| formula | symmetry | case | method | remark | result |
|---|---|---|---|---|---|
| Fr4OCl2 | - | (100) thin film, about 14 Å thick (on the ordered crystal's own axes) | GGA-PBEsol | - | cell parameter a 5.810 Å; lattice parameter b 17.49 Å; mean nearest-neighbour (NN) spacing 3.035 Å; geometric thickness (center to center of the outermost atoms) 12.26 Å |
| Ca4BiTe2I | #139 | - | DSH | - | calculated max. energy gap near E_F 1.875 eV; calculated energy separation between the highest filled and lowest empty states 1.875 eV |
| CsRbNbCl4Br2 | I-4m2 | - | vdW-DF-cx | - | transverse sound velocity v_t of the polycrystalline aggregate 1.663 km s⁻¹; elastic-constant Debye temperature T_D 179.5 K |
| Sc5InN6 | #47 | neutral Sc monovacancy (site 2 of 3), 48-atom cell, from the pure elements | r²SCAN+D3(BJ) | - | formation enthalpy 10.37 eV |
| Ni3In2 | #194 | (10-11) slab, 8.5 Å film | GGA-PBEsol | - | electron work function 4.44 eV |
| NiPtAl2O8 | #47 | - | DFT-LDA | - | electronic density of states near the Fermi level (within about 0.4 eV) 0.539 states/eV per atom |
| W2Mo13 | #2 | (010) slab, 12.8 Å film | HSE | doubtful: it includes the strain energy of another functional's geometry | surface energy γ 3.40 J m-2 |
| Co6BSn2 | #225 | (111) slab, 4.3 Å film | r²SCAN | - | electron work function 4.52 eV |
| Cd4ZnS4Se | #44 | (010) slab, 8.1 Å film | HSE | - | electron affinity χ 3.90 eV |
| YNi3Zn2 | #65 | - | HSE | - | electronic density of states near the Fermi level (within about 0.4 eV) 0.430 states/eV per atom |
| Ga3Al2SbN3As3 | #157 | (10-10) slab, 15.4 Å film | HSEsol | - | electron affinity χ 4.09 eV |
| TiMo5Al2 | R-3m | neutral Mo vacancy (next to 4 Al, 9 Mo and 1 Ti), 32-atom cell, from the pure elements | PET-OMAD-S (machine-learned potential) | - | formation enthalpy 1.41 eV |
| InGaAlSb3 | #8 | neutral Sb monovacancy (next to 1 Al, 1 Ga and 2 In), 36-atom cell, from the pure elements | GGA-PBEsol | doubtful | formation enthalpy 2.26 eV |
| LuMoO4Cl | #2 | (001) slab, 13.0 Å film | r²SCAN+SOC | - | electron affinity χ 5.54 eV |
| NiAs-type TiS | - | - | HISS | - | electronic density of states near the Fermi level (within about 0.4 eV) 0.398 states/eV per atom |
| Sr2SnO4 | Cmce | Na substituting for Sr, 1 in 8 | HSE | doubtful: it includes the strain energy of another functional's geometry | energy of substitution 5.07 eV |
| Ga4NPAs2 | #38 | substitutional Si impurity at the As site, 1 in 8 | HSE | - | calculated energy separation between the highest filled and lowest empty states 0.000 eV |
| Ca2Pt3CuAl4 | #115 | neutral Ca-on-Pt antisite defect (4-fold site), 30-atom cell, from the pure elements | r²SCAN+SOC | doubtful: it includes the strain energy of another functional's geometry | formation enthalpy 3.72 eV |
| kesterite Cu2ZnGeS4 | #82 | substitutional P impurity at the Ge site, 1 in 5 | r²SCAN | - | cell parameter a 5.309 Å; unit cell dimension c 10.52 Å; mean distance between the dopant and its 4 nearest neighbours 2.256 Å; relative change in volume per atom 0.021 % |
| AlSBr | #12 | neutral S-on-Br antisite defect, 36-atom cell | rVV10 | doubtful | net spin magnetisation per cell 0.333 μB; highest spin magnetic moment among all atomic sites 0.279 μB |
| Zr2Pd9Cu | #123 | substitutional Hf impurity at the Zr site, 1 in 4 | GGA-PBEsol | - | electronic density of states near the Fermi level (within about 0.4 eV) 0.641 states/eV per atom |
| MgY2Rh | #123 | substitutional In impurity at the Mg site, 1 in 8 | r²SCAN | - | cell parameter a 3.502 Å; unit cell dimension c 7.759 Å; mean distance between the dopant and its 12 nearest neighbours 3.388 Å; relative change in volume per atom -1.189 % |
| Zr3GaSe | #63 | - | r²SCAN | - | calculated E_gap 0.00 eV |
| AlSiTe | #166 | ultrathin sheet, 1 layer | HSE | doubtful: it includes the strain energy of another functional's geometry | formation energy per atom -0.33 eV atom⁻¹ |
| Hf2PdCu2 | #127 | substitutional Ag impurity at the Pd site, 1 in 6 | OFR2 | doubtful: it includes the strain energy of another functional's geometry | energy of substitution 1.05 eV |
| clinopyroxene NaInGe2O6 | - | neutral Na-on-In antisite defect, 40-atom cell, from the pure elements | MACE-MPA-0 (machine-learned potential) | - | formation enthalpy 3.20 eV |
| Hf3N | #167 | - | r²SCAN | - | cell parameter a 5.561 Å; unit cell dimension c 15.54 Å; density 13.16 g cm⁻³; mean nearest-neighbour (NN) spacing 2.235 Å; minimum nearest-neighbour distance 2.235 Å |
| Y6ZnTe3S2 | #12 | substitutional P impurity at the S site, 1 in 6 | DFT-LDA | doubtful: it includes the strain energy of another functional's geometry | energy of substitution 0.92 eV |
| Y2Hf3Zn2 | #160 | substitutional Ga impurity at the Zn site (next to 4 Hf, 4 Y and 3 Zn), 1 in 8 | r²SCAN | - | energy of substitution -0.47 eV |
| VHf4TaC6 | P1 | neutral Hf vacancy (site 4 of 4), 36-atom cell, from the pure elements | vdW-DF | doubtful: it includes the strain energy of another functional's geometry | formation enthalpy 6.79 eV |
| RbCuCl3 | #139 | neutral O at an interstitial site, 30-atom cell | optPBE-vdW | - | calculated max. energy gap near E_F 2.497 eV; calculated energy separation between the highest filled and lowest empty states 0.000 eV |
| Ga5NPAs3 | #44 | (010) slab, 7.6 Å film | GGA-PBEsol | - | VBM depth below vacuum 4.78 eV |